{"formula": "Ga3AgZr2", "sg": "R-3m, No. 166", "xc": "PET-OMat-S (machine-learned potential)", "lowest optical phonon at the zone centre (negative if imaginary) [cm⁻¹]": 56.88}